Simulation summary

When BCl3 adsorbed on bare WC(0001), ending in W (coverage 1.14 per nm², intact) is calculated with vdW-DF2 (remark: at best metastable, as a reacted form is lower in r2SCAN+rVV10), the shortest bond length between an Cl atom of the adsorbate and an W atom of the surface is 2.67 Å.